{"formula": "orthorhombic ordered Hf0.75Ti0.25O2", "sg": "C222, No. 21", "xc": "LDA+U", "calculated Eg^dir [eV]": 3.166}
{"formula": "tetragonal ErNi2Sb2", "sg": "P4/nmm, No. 129", "xc": "PBE", "volume [A^3/atom]": 19.3}